Calculations on O in an interstitial position (O_i) in AlN (spin-polarized, total moment 0 μB at charge state 0 and 1 μB at charge state -1) with hybrid DFT (HSE06) (remark: one charge is never the lowest (negative U); the carrier changes its orbital on the way; one vibration describes it poorly; such barriers missed their lab check, and real ones can be far lower) yield a classical hole trapping barrier from configuration-coordinate potential energy curves, defect charge -1 before capture of 0.64 eV.
Calculations on substitutional Ag on the Mg site (AgMg) in MgO (spin-polarized, total moment 1 μB at charge state 0 and 0 μB at charge state -1) with hybrid DFT (HSE06) (remark: such barriers missed their lab check, and real ones can be far lower) yield a classical electron capture barrier at charge 0 from the configuration coordinate diagram of 1.12 eV, a Marcus electron-capture barrier, q = 0 of 1.34 eV and a nonradiative hole capture barrier in the Marcus approximation, charge state -1 before capture of 0.37 eV.
With hybrid DFT (HSE06), we obtain for H in an interstitial position (H_i) in GaP (spin state with total moment 0 μB for defect charge +1 and 1 μB for defect charge 0, metastable form of the defect at charge 0) (remark: one charge is never the lowest (negative U); such barriers missed their lab check, and real ones can be far lower) a classical hole trapping barrier from configuration-coordinate potential energy curves, defect charge 0 before capture of 1.45 eV.
Calculations on substitutional Ca on the Sn site (CaSn) in tetragonal rutile SnO2 (spin state with total moment 2 μB for defect charge +2 and 3 μB for defect charge +1, metastable form of the defect at charge +2) with DD-r2SCAN (remark: may be a broken-symmetry spin state; the spin is unsure; from an extrapolated curve; such barriers missed their lab check, and real ones can be far lower) yield a classical hole trapping barrier from configuration-coordinate potential energy curves, defect charge +1 before capture of 0.08 eV and a nonradiative hole capture barrier in the Marcus approximation, charge state +1 before capture of 0.09 eV.
Calculations on substitutional F on the O site paired with substitutional Sn on the Si site (FO–SnSi) in alpha-quartz SiO2 (space group P3221) (spin state with total moment 1 μB for defect charge 0 and 0 μB for defect charge -1, metastable form of the defect at charge -1) with HISS (remark: it has rearranged away from the named sites; such barriers missed their lab check, and real ones can be far lower) yield a classical electron capture barrier at charge 0 from the configuration coordinate diagram of 1.28 eV and a Marcus electron-capture barrier, q = 0 of 0.88 eV.
With DFT (r2SCAN), we obtain for substitutional N on the O site (NO) in HfO2 (space group Pca21) (O site with Hf coordination number 4 and average bond distance 2.18 Å, supercell moment 0 μB for charge +5, 1 μB for charge +4, metastable atomic arrangement for charge +4) (remark: it has rearranged away from the named sites; one charge is never the lowest (negative U); an unsure charge correction; the carrier changes its orbital on the way; one vibration describes it poorly; a lower structure may be missing; such barriers missed their lab check, and real ones can be far lower) a classical hole trapping barrier from configuration-coordinate potential energy curves, defect charge +4 before capture of 0.97 eV.
Calculations on a substitutional B atom paired with the vacancy (BGe–VGe) in Ge (spin-polarized, total moment 1 μB at charge state -2 and 0 μB at charge state -3) with HISS (remark: the pair isn't bound at some charges; such barriers missed their lab check, and real ones can be far lower) yield a classical electron capture barrier at charge -2 from the configuration coordinate diagram of 0.01 eV, a Marcus electron-capture barrier, q = -2 of 0.02 eV and a nonradiative hole capture barrier in the Marcus approximation, charge state -3 before capture of 0.83 eV.
Calculations on a vacancy of O next to interstitial H in HfZrO4 (space group Pc) (on the O site with 1 Hf + 2 Zr neighbours at a mean 2.11 Å, net spin 0 μB at charge +1 and 1 μB at charge 0) with DD-r2SCAN (remark: one charge is never the lowest (negative U); from an extrapolated curve; such barriers missed their lab check, and real ones can be far lower) yield a classical electron capture barrier at charge +1 from the configuration coordinate diagram of 0.01 eV.
With DD-r2SCAN, we obtain for O on As's site in zinc-blende AlAs (space group F-43m) (net spin 0 μB at charge +1 and 1 μB at charge 0) (remark: such barriers missed their lab check, and real ones can be far lower) a classical hole trapping barrier from configuration-coordinate potential energy curves, defect charge 0 before capture of 0.58 eV and a nonradiative hole capture barrier in the Marcus approximation, charge state 0 before capture of 0.50 eV.
Calculations on Mg on Ga's site next to Zn on Ga's site in wurtzite GaN (space group P63mc) (net spin 1 μB at charge -1 and 0 μB at charge -2) with hybrid DFT (HSE06) (remark: the pair isn't bound at some charges; from an extrapolated curve; such barriers missed their lab check, and real ones can be far lower) yield a classical hole trapping barrier from configuration-coordinate potential energy curves, defect charge -2 before capture of 0.36 eV.
Calculations on O on As's site next to a vacancy of As in zinc-blende GaAs (space group F-43m) (net spin 0 μB at charge 0 and 1 μB at charge -1) with hybrid DFT (HSE06) (remark: one charge is never the lowest (negative U); the same atoms are lower as another defect; such barriers missed their lab check, and real ones can be far lower) yield a classical electron capture barrier at charge 0 from the configuration coordinate diagram of 0.03 eV, a Marcus electron-capture barrier, q = 0 of 0.03 eV and a nonradiative hole capture barrier in the Marcus approximation, charge state -1 before capture of 0.51 eV.
With DFT (r2SCAN), we obtain for substitutional N on the O site (NO) in sapphire (Al2O3) (spin-polarized, total moment 1 μB at charge state 0 and 0 μB at charge state -1) (remark: such barriers missed their lab check, and real ones can be far lower) a classical electron capture barrier at charge 0 from the configuration coordinate diagram of 2.07 eV, a Marcus electron-capture barrier, q = 0 of 2.15 eV and a nonradiative hole capture barrier in the Marcus approximation, charge state -1 before capture of 0.11 eV.
Calculations on substitutional Be on the Ga site (BeGa) in β-Ga2O3 (4-fold O-coordinated Ga site, mean distance 1.84 Å, total magnetic moment 1 μB for q = 0 and 0 μB for q = -1) with hybrid DFT (HSE06) (remark: the carrier changes its orbital on the way; the host also self-traps holes; from an extrapolated curve; such barriers missed their lab check, and real ones can be far lower) yield a classical hole trapping barrier from configuration-coordinate potential energy curves, defect charge -1 before capture of 0.00 eV.
With DFT (r2SCAN), we obtain for substitutional Au on the Si site (AuSi) in 3C-SiC (spin-polarized, total moment 1 μB at charge state +2 and 2 μB at charge state +1) (remark: one charge would lose its carrier to a band; such barriers missed their lab check, and real ones can be far lower) a classical hole trapping barrier from configuration-coordinate potential energy curves, defect charge +1 before capture of 0.09 eV and a nonradiative hole capture barrier in the Marcus approximation, charge state +1 before capture of 0.09 eV.
With DD-r2SCAN, we obtain for substitutional Mg on the Zr site (MgZr) in monoclinic ZrO2 (spin-polarized, total moment 0 μB at charge state 0 and 1 μB at charge state -1) (remark: one charge is never the lowest (negative U); one vibration describes it poorly; the carrier changes its orbital on the way; from an extrapolated curve; such barriers missed their lab check, and real ones can be far lower) a classical electron capture barrier at charge 0 from the configuration coordinate diagram of 0.00 eV and a Marcus electron-capture barrier, q = 0 of 0.03 eV.
Calculations on substitutional Mg on the In site paired with an In vacancy (MgIn–VIn) in bixbyite In2O3 (6-fold O-coordinated In site (mean distance 2.18 Å) and 6-fold O-coordinated In site (mean distance 2.19 Å), total magnetic moment 4 μB for q = +2 and 3 μB for q = +1) with DD-r2SCAN (remark: the same atoms are lower as another defect; from an extrapolated curve; such barriers missed their lab check, and real ones can be far lower) yield a classical electron capture barrier at charge +2 from the configuration coordinate diagram of 0.39 eV.